crystal	space group	case	theory	nearest F–Ru separation [Å]	distance from F to the nearest ideal Ru lattice site [Å]	F hop length [Å]
hexagonal ruthenium	P6_3/mmc	diffusion of interstitial F, highest saddle point on the [001] migration path, F adjacent to 3 Ru	r²SCAN	1.90	1.56	1.27